Computed values

When the recoil ejection of SiCl from the surface of Si(111), with one H on each top Si atom, then modified (H replaced by Cl: 2.6 per nm²) (kick along the outward normal to the group SiCl as a whole, which has 3 Si-Si bonds to the surface and whose Si lies 2.08 Å below the highest atom, 1.15 nm² cell at 0 K, one trajectory after a recoil of 9.603 eV) is calculated with r2SCAN molecular dynamics, the SiCl kinetic energy perpendicular to the surface at 9.69 fs is 8.68 eV, the SiCl kinetic energy perpendicular to the surface at 20.19 fs is 6.51 eV, the SiCl kinetic energy perpendicular to the surface at 33.98 fs is 3.98 eV, the SiCl kinetic energy perpendicular to the surface at 49.37 fs is 2.62 eV, the SiCl kinetic energy perpendicular to the surface at 69.17 fs is 1.67 eV and the SiCl kinetic energy perpendicular to the surface at 93.37 fs is 1.02 eV.